DFT results

At the HISS level, substitutional Ga on an Hf site near the amorphous HfO2/amorphous In3GaZn2O8 interface (5.8 Å into the amorphous HfO2 from interface 2, at a site bonded to 6 O) (remark: one site in one model; involves a charge at which the stack's own anions bond to each other; the same calculation in HSE06 missed its lab check) shows a U_eff = E(q+1) + E(q−1) − 2E(q) at q = 0 of -0.61 eV.
According to HSE06, interstitial O near the interface of amorphous HfO2 on amorphous InGa3Zn2O8 (0.4 Å into the amorphous InGa3Zn2O8 from interface 2, bonded to 1 Ga + 1 Hf + 1 O at charge 0, bonded to 1 Ga + 2 Hf + 1 Zn at charge -2) (remark: one site in one model; this method missed its lab check) has a U_eff = E(q+1) + E(q−1) − 2E(q) at q = -1 of -0.67 eV.